First-principles data

- Ga2PAs (space group Pmn21), on the lattice of In2PAs: r²SCAN nearest-neighbor distance averaged over all atoms 2.562 Å, ⟨d⟩ from the Ga site to its 4 NNs 2.601 Å
- TaWCr2P4 (space group Amm2), [100]–[010] shear strain: +6.75%: r²SCAN nearest-neighbor distance averaged over all atoms 2.331 Å, shortest P nearest-neighbour distance 2.296 Å, distance from phosphorus to the furthest atom in its first coordination sphere 2.564 Å
- Ga4P2AsSb (space group R3m), fixed In4P2AsSb cell: GGA-PBE nearest-neighbor distance averaged over all atoms 2.608 Å, ⟨d⟩ from the Ga site to its 4 NNs 2.682 Å
- CdZn3Se4 (space group Pmm2), +3.6% biaxial strain in the (100) plane, other dimensions held: GGA-PBE nearest-neighbor distance averaged over all atoms 2.566 Å, shortest Zn nearest-neighbour distance 2.538 Å, distance from zinc to the furthest atom in its first coordination sphere 2.583 Å